{"formula": "tetragonal LaPtCuZn2", "sg": "P4/nmm", "xc": "r2SCAN meta-GGA", "remark": "doubtful", "lattice constant c [Å]": 10.86}
{"formula": "BaPd2Ga", "sg": "R-3m", "xc": "r2SCAN meta-GGA", "remark": "doubtful", "lattice constant c [Å]": 16.77}
{"formula": "tetragonal Hf2Ir3", "sg": "I4/mmm", "xc": "r2SCAN meta-GGA", "remark": "doubtful", "lattice constant c [Å]": 15.34}
{"formula": "orthorhombic HgGeS", "sg": "Pmmn", "xc": "DFT (PBEsol)", "remark": "doubtful", "lattice constant c [Å]": 7.259}
{"formula": "monoclinic Ag2Zn2InGa", "sg": "Pm", "xc": "r2SCAN meta-GGA", "lattice constant c [Å]": 6.598, "density [g/cm³]": 8.298, "mean distance to the nearest neighbour [Å]": 2.730, "β of the conventional cell [°]": 91.64, "mean distance from Zn to its 12 nearest neighbours [Å]": 2.916}
{"formula": "tetragonal Co2InS2", "sg": "I4/mmm", "xc": "DFT (PBEsol)", "remark": "doubtful", "lattice constant c [Å]": 12.54}
{"formula": "rhombohedral V3Cr3Au2", "sg": "R32", "case": "1 + 1 superlattice", "xc": "DFT (PBEsol)", "lattice constant c [Å]": 8.186}
{"formula": "HfTiS4", "sg": "P-6m2", "case": "1 + 1 superlattice", "xc": "r²SCAN+D3(BJ)", "remark": "doubtful", "lattice constant c [Å]": 12.20}
{"formula": "hexagonal ordered AlSb0.5As0.5", "sg": "P-6m2", "case": "1 + 1 superlattice", "xc": "r2SCAN meta-GGA", "remark": "doubtful", "lattice constant c [Å]": 6.544}